{"compound": "ordered Ba0.5Ca1.5Ge", "space_group": "Pmc2_1", "system": "(110) face, 8.6 Å thick", "method": "hybrid DFT (HSE06)", "surface formation energy [J m-2]": 0.7}
{"compound": "CrCo5Ga4", "space_group": "P4/mmm", "system": "(101) face, 8.3 Å thick", "method": "hybrid DFT (HSE06)", "electronic DOS in a window of about ±0.2 eV centered on the Fermi energy [states/eV per atom]": 0.269, "electron spin polarization in an energy window around E_F [%]": 13.43, "largest single-site spin moment (m_max) [μ_B]": 2.698}
{"compound": "L12 TiPd3", "system": "substitutional Ta impurity at the Ti site (Ta(Ti)), substituted fraction x = 1/8", "method": "DFT (r2SCAN)", "a-axis length [Å]": 3.899, "average distance from the dopant site to its 12 nearest neighbors [Å]": 2.756, "lattice volume change on a per-atom basis [%]": 0.474}
{"compound": "Cu4Sn3Bi", "space_group": "Pmm2", "system": "substitutional Sb impurity at the Sn site (Sb(Sn)) (site 3 of 3), 16.7% Sb substitution", "method": "DFT-PBEsol", "electronic DOS in a window of about ±0.4 eV centered on the Fermi energy [states/eV per atom]": 0.352}
{"compound": "ordered Zr0.5Ti1.5V3Ir", "space_group": "R3m", "method": "PET-MAD-S 1.6 (machine-learned potential)", "shear sound speed (polycrystalline) [km/s]": 2.611, "Debye temperature Θ_D from the average sound velocity [K]": 350.1}
{"compound": "Sr2TeI2", "space_group": "P-3m1", "system": "substitutional Cl impurity at the Te site (Cl(Te)), substituted fraction x = 1/7", "method": "rVV10", "remark": "doubtful", "substitutional energy [eV]": 0.1}
{"compound": "PdSe6Br2", "space_group": "P-1", "system": "neutral vacancy on the Se sublattice (V(Se)) (site 2 of 3), 27-atom cell, μ_i = μ_i(pure element)", "method": "r²SCAN+D3(BJ)", "ΔE_f [eV]": 1.2}
{"compound": "Sc5CoNi4", "space_group": "P4/mmm", "method": "DFT-PBEsol", "incompressibility [GPa]": 121}
{"compound": "chromium(III) selenide", "space_group": "P-31c", "system": "substitutional Co impurity at the Cr site (Co(Cr)) (site 2 of 3), substituted fraction x = 1/16", "method": "HISS", "remark": "doubtful: the result may owe much to the strain of another method's geometry", "total spin magnetic moment of the cell [μ_B]": 45}
{"compound": "NbMo5", "space_group": "C2/m", "system": "substitutional W impurity at the Nb site (W(Nb)), substituted fraction x = 1/6", "method": "hybrid DFT (HSE06)", "electronic DOS in a window of about ±0.4 eV centered on the Fermi energy [states/eV per atom]": 0.429}
{"compound": "dititanium nitride", "space_group": "P-31m", "system": "(10-10) face, 11.8 Å thick", "method": "DFT (r2SCAN)", "nearest-neighbor distance averaged over all atoms [Å]": 2.020, "height difference between the highest and lowest nuclei in the film [Å]": 10.35, "shortest nearest-neighbor distance [Å]": 1.899}
{"compound": "Ti5ZnSb2", "space_group": "I4/mcm", "system": "(100) face, 10.4 Å thick", "method": "DFT-PBEsol", "surface formation energy [J m-2]": 1.7}
{"compound": "Re3Fe3AlGa", "space_group": "Fmmm", "method": "DFT-PBEsol", "volume [Å^3/atom]": 13}
{"compound": "Nb2Ge", "space_group": "I4/mcm", "system": "substitutional Hf impurity at the Nb site (Hf(Nb)), substituted fraction x = 1/16", "method": "HSEsol", "electronic DOS in a window of about ±0.4 eV centered on the Fermi energy [states/eV per atom]": 0.515}
{"compound": "Y2PbTe4", "space_group": "P-1", "system": "neutral vacancy on the Te sublattice (V(Te)) (4-fold site), supercell of 35 atoms", "method": "DFT-PBEsol", "mean radial shift ⟨Δr⟩ of the defect's first neighbours (negative if inward) [Å]": 0.105, "largest displacement of a host atom [Å]": 0.222}
{"compound": "boron disulfide", "space_group": "P2_1/c", "system": "substitutional Al impurity at the B site (Al(B)) (site 1 of 2), substituted fraction x = 1/16", "method": "r²SCAN+D3(BJ)", "a-axis length [Å]": 6.853, "b-axis length [Å]": 10.61, "length of lattice vector c [Å]": 7.592, "average distance from the dopant site to its 3 nearest neighbors [Å]": 2.195, "lattice volume change on a per-atom basis [%]": 1.063}
{"compound": "strontium pyrophosphate", "space_group": "C2/m", "system": "(110) face, 17.0 Å thick", "method": "vdW-DF-C09", "IP [eV]": 5.1}
{"compound": "Ca2LaCu", "space_group": "P4mm", "system": "(110) face, 7.6 Å thick", "method": "hybrid DFT (HSE06)", "calculated band-gap energy [eV]": 0.0}
{"compound": "Hf3Ni2Ge4", "space_group": "C2/m", "method": "DFT (r2SCAN)", "formation enthalpy [eV atom⁻¹]": -0.6}
{"compound": "HfNb2Mo8", "space_group": "C2/m", "system": "(100) surface, 7.8 Å film", "method": "DFT (r2SCAN)", "surface formation energy [J m-2]": 3.2}
{"compound": "Au2Zn2In", "space_group": "P4/mbm", "method": "PET-OMat-S (machine-learned potential)", "incompressibility [GPa]": 81}
{"compound": "LiSrBi", "space_group": "Pnma", "system": "(100) face, 8.1 Å thick", "method": "DFT-PBEsol", "remark": "doubtful: the cells may differ in a second way, such as a distortion that only some of them made, so their differences needn't come from the stated change", "surface formation energy [J m-2]": 0.8}
{"compound": "ZrRuIn", "space_group": "Cmcm", "system": "(001) surface, 11.0 Å film", "method": "r²SCAN+SOC", "vacuum work function [eV]": 4.0}
{"compound": "V2Ru", "space_group": "I4/mmm", "system": "substitutional Pd impurity at the Ru site (Pd(Ru)), substituted fraction x = 1/9", "method": "DFT-PBEsol", "substitutional energy [eV]": 1.1}